First-principles data

* CaCoIrSi₂ in I4̄m2, no. 119: HSE06 E_form -0.74 eV atom⁻¹